Calculated properties

OFR2 predicts that $\mathrm{Va_{As}}^{0}$ in Mg$_{4}$Rh$_{7}$As$_{6}$ [Im$\bar{3}$m] (34-atom supercell) has a density of states within about 0.4 eV of the Fermi energy of 0.361 states/eV per atom.
r2SCAN meta-GGA gives $\mathrm{Ga_{Co}}$ in RhCoAl$_{2}$ [Fm$\bar{3}$m] (1 of 8 replaced) a density of states within about 0.4 eV of the Fermi energy of 0.458 states/eV per atom.
r2SCAN+rVV10 predicts that Sc$_{4}$PSe$_{2}$S [P2/m] has a density of states within about 0.4 eV of the Fermi energy of 0.444 states/eV per atom.
r2SCAN+rVV10 predicts that Li substituting for Al (site 2 of 2) in Al4Zr2C5 [C2/m] (1 in 12) has a density of states within about 0.4 eV of the Fermi energy of 0.254 states/eV per atom.
SOGGA predicts that RuCu3Zn4 [P4/mmm] has a density of states within about 0.4 eV of the Fermi energy of 0.377 states/eV per atom.
r2SCAN+SOC predicts that a neutral Al vacancy (next to 8 Al and 4 Ti) in TiMoAl4 [I-4m2] (48-atom cell) has a density of states within about 0.4 eV of the Fermi energy of 0.576 states/eV per atom.
AM05 predicts that $\mathrm{Va_{Mg}}^{0}$ (next to 3 Ga and 6 Mg) in BaMg$_{3}$Ga$_{2}$ [P$\bar{1}$] (36-atom supercell) has a density of states within about 0.4 eV of the Fermi energy of 0.518 states/eV per atom.
r2SCAN+rVV10 predicts that $\mathrm{Pt_{Pd}}$ in TiPdTe$_{4}$ [P$\bar{3}$m1] (1 of 4 replaced) has a density of states within about 0.4 eV of the Fermi energy of 0.562 states/eV per atom.